HSE06 run on Ag2CdSiO4 in Pmn21, no. 31 finished: theoretical minimum direct band gap = 1.90 eV
HSE06 run on Hf3GeO8 in I-42m finished: theoretical minimum direct band gap = 6.57 eV, theoretical fundamental gap including spin–orbit effects = 6.36 eV, density = 9.44 g/cm³, energy relative to competing phases = 16 meV atom⁻¹